First-principles data

cubic Laves phase Rh₂Pu was studied in HSE06, where its net magnetization equals 1.64 μB per atom.